Simulation summary

| formula | symmetry | functional | result |
|---|---|---|---|
| monoclinic Y4CoAg | C2/c, no. 15 | r2SCAN meta-GGA | enthalpy of formation -0.1 eV per atom |
| ZrGa | Cmcm | r2SCAN meta-GGA | mean Zr Bader volume 16.5 Å^3; mean Ga Bader volume 22.0 Å^3 |
| triclinic Ti2ON2 | P1, no. 1 | r2SCAN shifted to the HSE06 gap | principal index of refraction at λ = 589 nm with vibration direction 17° from c 3.28; refractive index at 589 nm in a direction 11° from the a axis 3.30; refractive index at 589 nm for light polarized at 50° to b 3.31 |
| orthorhombic Ca2AgSi3 | Fddd, no. 70 | r2SCAN meta-GGA | rigidity modulus 48.7 GPa; Young's modulus 118 GPa; Poisson coefficient 0.21; ρ 3.51 g/cm³; hydrostatic bulk modulus 62.7 GPa; universal anisotropic index 0.88 |
| rhombohedral TlAg2Np3S8 | R3m, no. 160 | HSE06 hybrid DFT | theoretical energy gap 0.0 eV |
| rhombohedral Ag2SnGeBr6 | R3, no. 146 | r2SCAN+rVV10 | enthalpy of formation -0.6 eV per atom |
| triclinic C10H8I3N2Sb | P-1, no. 2 | r2SCAN+rVV10 | Sb 5p PDOS per atom integrated over occupied states 2.2; VBM-referenced center of mass of the occupied Sb 5p partial DOS -3.56 eV; C 2p PDOS per atom integrated over occupied states 2.6; VBM-referenced center of mass of the occupied C 2p partial DOS -5.64 eV; I 5p PDOS per atom integrated over occupied states 5.4; VBM-referenced center of mass of the occupied I 5p partial DOS -1.37 eV |
| monoclinic Fe3PdP8 | P2/m, no. 10 | r2SCAN meta-GGA | rigidity modulus 131 GPa; Young's modulus 312 GPa; Poisson coefficient 0.19; ρ 5.38 g/cm³; hydrostatic bulk modulus 162 GPa; universal anisotropic index 0.86 |
| tetragonal MgZr2Au3 | P4/mmm, no. 123 | r2SCAN meta-GGA | plasma frequency ω_p 5.64 eV; rms electron group velocity at E_F 6.49 ×10⁵ m/s; resistivity–mean free path product (ρλ) 10.3 ×10⁻¹⁶ Ω m²; lowest free-carrier plasma energy 4.53 eV; largest principal plasma frequency 6.13 eV; ρ × λ (best axis) 8.72 ×10⁻¹⁶ Ω m² |
| orthorhombic MgAgZn | Immm, no. 71 | r2SCAN meta-GGA | DOS at the Fermi level 0.28 per eV per atom |
| tetragonal YCo9Si2 | I41/amd, no. 141 | r2SCAN meta-GGA | magnetic moment per atom 1.1 Bohr magnetons per atom |
| orthorhombic KCu2VSe4 | Ama2, no. 40 | r2SCAN meta-GGA | linear pressure coefficient of E_g -20.6 meV/GPa; theoretical derivative of the band gap with respect to ln V 0.47 eV; theoretical derivative of the smallest direct gap with respect to ln V 0.30 eV; hydrostatic bulk modulus 22.9 GPa |
| monoclinic C10H18N2O8Zn | P21/c, no. 14 | r2SCAN+rVV10 shifted to the HSE06 gap | photon energy at which the direct absorption coefficient reaches 1 μm⁻¹ 4.74 eV; theoretical onset energy in excess of the band gap E_g 0.14 eV; photon energy at which the direct absorption coefficient reaches 10 μm⁻¹ 5.05 eV; α_direct at λ = 589 nm 0.00 per μm; ideal PCE at 0.5 μm absorber thickness (direct transitions only) 0.0 % |
| rhombohedral La4Zn3Sn | R-3m, no. 166 | r2SCAN meta-GGA | nearest-neighbour bond length d(La–Zn) 3.12 angstrom; nearest-neighbour bond length d(La–Sn) 3.33 angstrom |
| cubic Ce6Pd13Cd4 | Im-3m, no. 229 | r2SCAN meta-GGA | magnetic moment per atom 0.0 Bohr magnetons per atom |
| orthorhombic Cs3Ge2Br4Cl3 | Imm2, no. 44 | r2SCAN+rVV10 | splitting of the top two valence bands 0.46 eV |